compound & symmetry & system & theory & remark & result \\
\hline
Sn₂As₂Te₅ & P3̄m1 & (0001)-plane biaxial strain: +2%, cell clamped out of plane & r2SCAN+rVV10 & doubtful; without LO-TO splitting & highest zone-center phonon frequency 172 cm⁻¹ \\
In₂Cu₃Ti & P4/mmm & - & optB86b-vdW & - & net magnetic moment 0.12 μB per atom \\
AgBa₄LiC₂O₁₀ & I4̄2m & - & MACE-MPA-0 (machine-learned potential) & - & elastic constant C44 13.58 GPa; Poisson's ratio (Hill average) 0.320; longitudinal speed of sound in a polycrystal 4.216 km/s; transverse speed of sound in a polycrystal 2.168 km/s; elastic Debye temperature 292.1 K \\
CrAuS₂ & R3̄m & -2% equibiaxial strain in (101̄0) & HSE06 hybrid DFT & - & strain normal to the (10-10) plane 1.957 % \\